First-principles data

Compound, Symmetry, Theory, Magnetic moment [μB/atom]
double perovskite Ca2CrWO6, -, r2SCAN+U, 0.00
Ba15PbCu32O32, I-4m2, HSE06, 0.00
Al2CTe, Pna2_1, r2SCAN, 0.00
Rb8Li8Mg7MoO16, P1, r2SCAN, 0.00